BeZn2CdTe4 (space group P-42m); r2SCAN; harmonic average of the effective mass of holes over crystal directions 0.269 mₑ
Ca$_{2}$AgAuO$_{4}$ (space group C2/m); PBEsol; harmonic average of the effective mass of holes over crystal directions 0.766 mₑ; Hill shear modulus 41.74 GPa; polycrystalline Young's modulus (Hill) 110.4 GPa; ν$_{VRH}$ 0.322; longitudinal sound velocity v$_{l}$ (polycrystalline) 4.803 km/s
ZrSi$_{4}$C$_{5}$ (space group I$\bar{4}$); HSE06 (remark: doubtful); harmonic average of the effective mass of holes over crystal directions 1.245 mₑ
Si$_{3}$H$_{12}$GaN (space group R3m); r²SCAN+D3(BJ) (remark: doubtful); harmonic average of the effective mass of holes over crystal directions 2.526 mₑ